Compound & System & Functional & Remark & Adsorption energy E$_{ads}$ (negative = exothermic) [eV] \\
\hline
tBuSH adsorbed on α-cristobalite SiO2(101) with 4.9 single silanols per nm² & coverage 0.61 per nm², intact & HSE06-D3//r²SCAN+rVV10 & the same calculation in r2SCAN+rVV10 missed its lab check & -0.69 \\